With r2SCAN+rVV10//rev-vdW-DF2, we obtain for CH3C(CH)C(CH)CH3 on the (10-11) surface of ruthenium (remark: the same calculation in rev-vdW-DF2 missed its lab check) a formation energy (reference species: CH4(g), H2(g)) of 3.77 eV.

Calculations on an ordered monolayer of the thiol C6H6S (R-SH → RS* + ½ H2, R = phenyl) on clean TiN(100) surface (3.2 molecules per nm², 2 per cell) with r2SCAN+rVV10 on rev-vdW-DF2 geometries (remark: not checked against measurements) yield an energy change per molecule on reaction of the gas with the uncoated surface (negative if energy is released) of -1.88 eV and a WF of the uncoated surface of 2.79 eV.

With HSE06 ΔSCF, we obtain for a Si atom (bonded to 4 O at 1.56 to 1.67 Å; 4.1 Å from the defect's centre; 0.4 Å into the amorphous SiO2 from the interface) at interstitial O (charge 0; 1.3 Å into the amorphous SiO2 from the interface) in a stack of (100)-oriented orthorhombic HfO2 on amorphous SiO2 (remark: atoms' shifts narrowly missed their lab check; one small model of the interface; the frozen core made Si's shifts 12% too large in test molecules) an E_B(Si 2p, with defect) − E_B(Si 2p, same atom without defect) of 0.02 eV.

With r2SCAN+rVV10, we obtain for the etch step (*O)2SiF2 + HCl(g) → (*O)SiClF2 + *OH (HCl breaking the Si-O back bond) on amorphous SiO2 with 4.1 F per nm² (at the Si that starts bonded to F at 1.56, F at 1.58, O at 1.60 and O at 1.61 Å, whose 1.61 Å bond breaks, 1.45 nm² cell) (remark: one edge is a state of the slab's back; one patch of a glass that a learned potential made; one site of one small amorphous model; the surface is metastable, as it has a lower form) a pre-reaction highest occupied energy level of the slab with respect to vacuum of -8.84 eV and a LUMO level of the slab before the etch step (E_vac = 0) of -2.35 eV.

Calculations on the first intermediate in the aqueous cleavage of the Ge-O bond of Ge(OH)F2-OGe(OH)3 (a cluster model of GeO2) by water (3 further explicit waters, in pure water, associative path; at this point: adduct) with B3LYP-D4/C-PCM yield a germanium–oxygen separation along the bond to the leaving group of 1.770 Å.

Calculations on an interstitial W atom (W_i) in YAl3N4 (Cm) (an ordered alloy) with DFT-HSE06 (remark: this charge state isn't settled) yield a r_min(W–N), charge state q = +4 of 1.85 Å, a r_min(W–N), charge state q = 0 of 1.82 Å and a r_min(W–N), charge state q = -1 of 1.85 Å.

With HSE06 on r2SCAN geometries, we obtain for a Ga atom (bonded to 4 O; 2.65 Å from the defect) at interstitial H (charge -1; as H on metal; nearest metals In at 1.9 Å, In at 2.0 Å, Ga at 2.6 Å, Ga at 3.1 Å and In at 3.1 Å) in amorphous In-Ga-Zn oxide (In:Ga:Zn = 2:2:1) (remark: such values missed their lab check; a learned potential made the glass; usually not the lowest form at this charge) a nuclear quadrupole coupling constant C_Q of ⁷¹Ga of -17.3 MHz.

With ωB97M-V//ωB97X-D3(BJ), we obtain for the gas-phase dissociation InMe(OtBu)⁺ → InMe + OtBu⁺ (rearranged) (remark: not checked against measurements) an energy change on dissociation at 0 K of 1.46 eV.

With DFT (LDA), we obtain for the polar Pca2₁ phase of Hf0.5Zr0.5O2 with 12.5 cat.% Ga and compensating vacancies on 3.12% of O sites (stress-free, one quasi-random Hf14Zr14Ga4O62 cell) (remark: not checked against measurements) an average high-frequency dielectric constant ε_∞ of 5.16.

Calculations on N on O's site in amorphous InGaZnO4 of low density (5.24 g/cm³) (at an O site originally bonded to Ga at 1.80 Å, Ga at 1.87 Å, Zn at 1.95 Å) with DFT-r2SCAN (remark: a learned potential made the glass; not checked against measurements, and a related check on crystals missed; a single hole may be bound too weakly; one site in one model) yield a trap depth E_c − E_t (0/1-) of 0.26 eV and a trap level E_t − E_v (0/1-) of 0.98 eV.

Calculations on the reaction Ti(CH3)F3* + H* → TiF3* + CH4* on Al-terminated γ-TiAl(110) with RPBE//rev-vdW-DF2 (remark: this method puts whole depositions too far uphill; may include the slab's own magnetism) yield a surface reaction energy ΔE, each adsorbate in its own cell of 0.10 eV.

Calculations on the gas-phase reaction SnMe3(nBu) → SnMe3 + nBu with a collision-limit estimate on PBE0-D3(BJ) (remark: not checked against measurements) yield an upper bound on log10(k∞/s⁻¹) at 200 °C of -9.6, an upper bound on log10(k∞/s⁻¹) at 300 °C of -4.5 and an upper bound on log10(k∞/s⁻¹) at 400 °C of -0.8.